With r²SCAN, we obtain for the (011) facet of orthorhombic Hf₃Cr₃Si₃H₂ in Pmmn a surface energy σ of 1.76 J/m2.
With r2SCAN+rVV10, we obtain for orthorhombic xenon(II) bromide in Pmma an enthalpy of formation of -0.04 eV atom⁻¹.
With r²SCAN, we obtain for Sr3Ti2VN6 in P4/nmm an elastic shear modulus of 51 GPa and an elastic modulus (E) of 137 GPa.
With DD-r2SCANH, we obtain for rhombohedral Al₄Si₄C₇ in R3̄m an Eg^dir − Eg (DD-r2SCANH) of 0.72 eV.
Calculations on cubic Mn-Fe compound MnFe in Pm3̄m with r²SCAN yield a magnetic moment of 0.00 μB/atom.
Calculations on CaTiVCoCu in P-3m1 with r²SCAN yield a volume of 19.3 A^3/atom.
With r²SCAN, we obtain for tetragonal Fe-Co-Ni-Be compound Fe₂Co₄NiBe in P4/mmm an enthalpy of formation of -0.09 eV atom⁻¹.
With r²SCAN, we obtain for monoclinic Ca₃La₂N₄ (calcium lanthanum nitride) in C2/m (no spin) a volume of 19.5 A^3/atom.